{"compound": "a-GaZnO (Ga:Zn = 2:1)", "system": "O atom (neighbours Ga at 1.92 Å (which has 4 O), Zn at 1.95 Å (3 O), Zn at 2.00 Å (4 O), Ga at 2.12 Å (5 O); 2.38 Å from the defect) at an O vacancy holding two H (charge 0; as two H on metals; the missing O was bonded to 2 Ga and 1 Zn; nearest metals Ga at 2.0 Å, Zn at 2.0 Å, Ga at 2.3 Å, Ga at 3.2 Å and Ga at 3.2 Å)", "method": "HSE06 on r2SCAN geometries", "remark": "such values missed their lab check; a learned potential made the glass; the sign means little, as η is near 1", "quadrupole coupling C_Q of ¹⁷O [MHz]": 2.47, "field-gradient asymmetry η": 0.95}
{"compound": "a-GaZnO (Ga:Zn = 5:1)", "system": "O atom (bonded to 2 Ga and 1 Zn; 2.27 Å from the defect) at an O vacancy holding one H (charge +1; as H on metal; the missing O was bonded to 3 Ga; nearest metals Ga at 1.8 Å, Ga at 1.8 Å, Ga at 2.0 Å, Zn at 2.9 Å and Ga at 3.0 Å)", "method": "LAK on r2SCAN geometries", "remark": "such values missed their lab check; a learned potential made the glass", "quadrupole coupling C_Q of ¹⁷O [MHz]": 4.57}
{"compound": "a-GaZnO (Ga:Zn = 1:1)", "system": "O atom (bonded to 2 Ga and 1 Zn; 2.44 Å from the defect) at an O vacancy holding one H (charge -1; as H on metal; the missing O was bonded to 2 Ga and 1 Zn; nearest metals Ga at 1.2 Å, Ga at 1.8 Å, Zn at 2.1 Å, Ga at 3.4 Å and Ga at 3.7 Å)", "method": "HSE06 on r2SCAN geometries", "remark": "such values missed their lab check; a learned potential made the glass; metals trap two of the electrons; the sign means little, as η is near 1", "quadrupole coupling C_Q of ¹⁷O [MHz]": 3.77}
{"compound": "a-InGaO (In:Ga = 1:5)", "system": "O atom (bonded to 3 Ga; 2.87 Å from the defect) at an O vacancy (charge 0; the missing O was bonded to 3 Ga; nearest metals Ga at 1.4 Å, Ga at 1.7 Å, Ga at 2.1 Å, Ga at 3.1 Å and Ga at 3.6 Å)", "method": "LAK on r2SCAN geometries", "remark": "such values missed their lab check; a learned potential made the glass", "quadrupole coupling C_Q of ¹⁷O [MHz]": 5.40}
{"compound": "In-Ga-Zn oxide (amorphous, 5:1:3 metal atomic ratio)", "system": "O atom (bonded to 2 In and 1 Ga at 1.82 to 2.19 Å), melt-quench model no. 5, without defects", "method": "r2SCAN with semicore states", "remark": "such values missed their lab check; a learned potential made the glass", "quadrupole coupling C_Q of ¹⁷O [MHz]": 2.78}
{"compound": "amorphous In-Ga oxide (In:Ga = 2:1)", "system": "O atom (bonded to 4 In; to 3 In without the defect; 3.23 Å from the defect) at an O vacancy with one H 4.1 Å away (charge -1; as H on metal; the missing O was bonded to 1 In and 2 Ga; the metals nearest to the vacant site are In at 1.6 Å, In at 1.6 Å, In at 2.9 Å, In at 3.2 Å and Ga at 3.5 Å)", "method": "HSE06 on r2SCAN geometries", "remark": "such values missed their lab check; a learned potential made the glass; metals trap two of the electrons, and in HSE06 such forms are almost never as stable as charge +1", "quadrupole coupling C_Q of ¹⁷O [MHz]": 3.46}
{"compound": "amorphous In-Ga-Zn oxide (In:Ga:Zn = 3:1:2)", "system": "O atom (bonded to 1 In, 1 Ga and 1 Zn; 2.15 Å from the defect) at interstitial H (charge +1; as a hydroxyl; nearest metals Zn at 2.4 Å, In at 2.5 Å, Zn at 2.7 Å, In at 2.8 Å and Ga at 2.8 Å)", "method": "LAK on r2SCAN geometries", "remark": "such values missed their lab check; a learned potential made the glass; the sign means little, as η is near 1", "quadrupole coupling C_Q of ¹⁷O [MHz]": -3.58}
{"compound": "a-InGaO (In:Ga = 1:2)", "system": "O atom (bonded to 1 In and 2 Ga; 3.93 Å from the defect) at an O vacancy holding one H (charge -1; as H on metal; the missing O was bonded to 3 Ga; nearest metals Ga at 1.6 Å, Ga at 2.1 Å, Ga at 2.9 Å, In at 3.1 Å and In at 3.4 Å)", "method": "LAK on r2SCAN geometries", "remark": "such values missed their lab check; a learned potential made the glass; metals trap two of the electrons, and in HSE06 such forms are almost never as stable as charge +1; includes a lasting rearrangement of the glass", "quadrupole coupling C_Q of ¹⁷O [MHz]": 4.57}
{"compound": "In-Ga-Zn oxide (amorphous, 2:3:1 metal atomic ratio)", "system": "O atom (bonded to 2 In and 1 Ga; to 3 In and 1 Ga without the defect; 3.42 Å from the defect) at interstitial H (charge -1; as a hydroxyl; nearest metals Zn at 2.4 Å, Ga at 2.6 Å, In at 2.7 Å, In at 2.8 Å and Ga at 3.0 Å)", "method": "LAK on r2SCAN geometries", "remark": "such values missed their lab check; a learned potential made the glass; it may ionize in a larger cell; metals trap two of the electrons, and in HSE06 such forms are almost never as stable as charge +1", "quadrupole coupling C_Q of ¹⁷O [MHz]": 2.88}
{"compound": "a-InZnO (In:Zn = 1:5)", "system": "O atom (bonded to 3 Zn; 3.21 Å from the defect) at an O vacancy (charge 0; the missing O was bonded to 4 Zn; nearest metals Zn at 1.6 Å, Zn at 1.7 Å, Zn at 1.8 Å, Zn at 2.0 Å and Zn at 3.4 Å)", "method": "HSE06 on r2SCAN geometries", "remark": "such values missed their lab check; a learned potential made the glass", "quadrupole coupling C_Q of ¹⁷O [MHz]": 4.80}
{"compound": "a-InZnO (In:Zn = 5:1)", "system": "O atom (neighbours In at 2.10 Å (which has 5 O), In at 2.11 Å (5 O), In at 2.14 Å (5 O); 1.68 Å from the defect) at an O vacancy (charge +2; the missing O was bonded to 3 In and 1 Zn; nearest metals In at 2.2 Å, In at 2.3 Å, Zn at 2.7 Å, In at 2.7 Å and In at 3.4 Å)", "method": "LAK on r2SCAN geometries", "remark": "such values missed their lab check; a learned potential made the glass", "quadrupole coupling C_Q of ¹⁷O [MHz]": 4.82, "field-gradient asymmetry η": 0.28}
{"compound": "InGaZnO4 in the amorphous phase", "system": "O atom (bonded to 2 In, 1 Ga and 1 Zn; 3.26 Å from the defect) at an O vacancy with one H 2.2 Å away (charge -1; as H on metal; the missing O was bonded to 1 In, 1 Ga and 1 Zn; the metals nearest to the vacant site are In at 1.6 Å, Ga at 1.7 Å, Zn at 2.5 Å, Zn at 2.7 Å and Ga at 3.7 Å)", "method": "LAK on r2SCAN geometries", "remark": "such values missed their lab check; a learned potential made the glass; metals trap two of the electrons, and in HSE06 such forms are almost never as stable as charge +1", "quadrupole coupling C_Q of ¹⁷O [MHz]": 3.57}
{"compound": "amorphous Ga-Zn oxide (Ga:Zn = 1:5)", "system": "O atom (bonded to 1 Ga and 2 Zn at 1.79 to 1.95 Å), defect-free, quenched sample 7", "method": "LAK on r2SCAN geometries", "remark": "such values missed their lab check; a learned potential made the glass; the sign means little, as η is near 1", "quadrupole coupling C_Q of ¹⁷O [MHz]": -3.52}
{"compound": "In-Ga-Zn oxide (amorphous, 2:1:3 metal atomic ratio)", "system": "O atom (bonded to 2 In, 1 Ga and 1 Zn at 1.85 to 2.41 Å), melt-quench model no. 4, without defects", "method": "LAK on r2SCAN geometries", "remark": "such values missed their lab check; a learned potential made the glass", "quadrupole coupling C_Q of ¹⁷O [MHz]": 2.50}
{"compound": "Ga2O3 in the amorphous phase", "system": "O atom (bonded to 3 Ga; 3.05 Å from the defect) at interstitial H (charge -1; as H on metal; nearest metals Ga at 1.6 Å, Ga at 1.8 Å, Ga at 2.8 Å, Ga at 2.9 Å and Ga at 3.0 Å)", "method": "HSE06 on r2SCAN geometries", "remark": "such values missed their lab check; a learned potential made the glass; usually not the lowest form at this charge", "quadrupole coupling C_Q of ¹⁷O [MHz]": 5.89}
{"compound": "a-InZnO (In:Zn = 2:1)", "system": "O atom (bonded to 3 In and 1 Zn at 2.07 to 2.14 Å), melt-quench model no. 6, without defects", "method": "LAK on r2SCAN geometries", "remark": "such values missed their lab check; a learned potential made the glass", "quadrupole coupling C_Q of ¹⁷O [MHz]": 3.00}